PBEsol on r2SCAN geometries run on orthorhombic RhSi in Pnma, Ta incorporated on the Si sublattice, chemical potentials bounded by the elemental phases or spontaneous vacancy formation, competing compounds not considered (remark: not checked against measurements) finished: solution energy of Ta under Rh-rich conditions, relative to bulk Ta = 0.68 eV, solution energy of Ta under Si-rich conditions, relative to bulk Ta = 2.45 eV
DFT-HSE06 run on interstitial chlorine in amorphous InGaZnO4 (remark: a learned potential made the glass; not checked against measurements; a lower hop is often missed; one hop doesn't show how mobile it is) finished: σ over sites of the minimum single-hop migration barrier, Cl at q = -1 = 0.67 eV
rev-vdW-DF2 run on reaction Mo(PhEt)2* → Mo(PhEt)* + PhEt* on Mo(110) precovered with 9.1 CO per nm², 1.75 nm² cell, PhEt: ethylbenzene (remark: this method missed its lab check on clean surfaces' barriers; the path may rise further; any barrier to entering the layer is left out; only an estimate, as no saddle converged) finished: transition-state energy relative to the gas-phase reactant = -1.08 eV
PBEsol on HSE06 geometries run on monoclinic ZrO2, pair made of Si incorporated on the Zr sublattice and the H interstitial, charge 0, spin 1/2, about C1 symmetry, nucleus: O with 1 Si at 1.63 Å and 2 Zr at 2.13 to 2.24 Å, 1.63 Å from the atom with the most spin (remark: this charge is never the stable one) finished: a_iso(¹⁷O) = -42.5 MHz, ¹⁷O dipolar hyperfine coupling T (A∥ = a_iso + 2T) = -8.23 MHz, e²qQ/h for ¹⁷O = -2.90 MHz, integrated spin magnetization in the atom's Voronoi volume = 0.050 electrons
DFT-HSE06 run on 4H-SiC, pair made of Be incorporated on the Si sublattice and P incorporated on the Si sublattice, ground-state configuration in each charge state (remark: not checked against measurements) finished: trap level Et − Ev (0/-) = 0.78 eV, shift per unit pressure of the (0/-1) defect level measured from the valence band edge, ET − EV = -4 meV/GPa, linear pressure coefficient of E_CBM − ε(0/-1) = 7 meV/GPa
rev-vdW-DF2 run on CHNH adsorbed on Al/Cu-terminated θ-CuAl2(101) finished: nitrogen–hydrogen bond length in the adsorbate = 1.03 angstrom
r2SCAN ΔSCF on r2SCAN+rVV10 geometries run on amorphous SiO2 with a surface OH density of 4.1 nm⁻², surface O atom (bonded to Si, and to Al of the adsorbate; 0.1 Å above the adsorbate-free surface's top heavy atom) beside the adsorbed product of the step O-H* + AlMe2(OiPr) → O-AlMe(OiPr)* + CH4, coverage 0.69 × 10¹⁴ cm⁻² (remark: its lab check passed, but had no case like this; one small patch, and a learned potential made the glass; the surface is metastable, as it has a lower form; the product may have lower forms) finished: O 1s binding energy (referenced to the vacuum level of the adsorbate-free surface, calibrated to one measured line) = 537.08 eV, O 1s CLS relative to the substrate component = -1.13 eV, O 1s XPS shift due to initial-state effects, measured from the substrate's own peak = -1.18 eV, final-state relaxation term in BE(O 1s) − BE(substrate O 1s) = 0.05 eV
PBEsol on HSE06 geometries run on monoclinic HfO2 in P21/c, S on O's site next to interstitial Cu, charge 0, spin 1/2, on the O site with 3 Hf at a mean 2.08 Å, about C1 symmetry, nucleus: S with 1 Cu at 2.20 Å and 3 Hf at 2.42 to 2.54 Å, part of the defect, 2.2 Å from the atom with the most spin (remark: this charge is never the stable one; the isotropic part lacks core polarization) finished: A_iso(³³S) = 3.31 MHz, b(³³S) [A∥ = a + 2b] = 0.98 MHz
r2SCAN+rVV10//rev-vdW-DF2 run on the reaction Mo(CO)3* → Mo(CO)2* + CO* on Si-terminated Mo5Si3(110) (remark: the same calculation in rev-vdW-DF2 missed its lab check; the saddle has no imaginary mode on a rigid slab; the barrier may be too low, as DFT didn't follow the whole path) finished: reaction barrier measured from the adsorbed reactant = 1.75 eV
r2SCAN on r2SCAN+rVV10 geometries run on bare β-Si3N4 (0001) surface, O atom (bonded to C, and to Si of the surface; O-C 1.33 Å, O-surface Si 1.71 Å; one of 2 alike) of intact adsorbed dicobalt hexacarbonyl tert-butylacetylene, coverage 0.67 × 10¹⁴ cm⁻² (remark: the surface is metastable, as it has a lower form; partly dissociated, with a bond stretched by over 18%; at best metastable, as a reacted form is lower; a bond of the surface opens) finished: ground-state partial charge on O from Bader analysis = -1.35 e, full span of initial-state O 1s XPS shifts within the set of like atoms (highest − lowest) = 0.17 eV
DD-PBE0 run on H interstitial in 3:1:2 (In:W:Zn) amorphous In-W-Zn oxide, mean over samples (remark: a learned potential made the glass; not checked against measurements; single trapped electrons weren't searched, and may be lower in hybrids) finished: position of the (+1/-1) defect level below the bottom of the conduction band (energetically most favourable site for each charge, hydride centres only at -1) = -0.01 eV, Ec − E(+1/-1), lowest-energy site for each charge state = 0.44 eV
r2SCAN+rVV10 with HSE06 band edges run on tellurobismuthite (Bi2Te3), Be incorporated on the Bi sublattice, dopant-favourable growth limit, (Δμ_Be, Δμ_Bi) = (-0.92, -0.67) eV with respect to the elements (remark: not checked against measurements) finished: E_f(q = +1, EF = E_VBM) = 1.57 eV, E_f(q = -1, EF = E_VBM) = 1.27 eV, formation energy with the Fermi level at midgap = 0.85 eV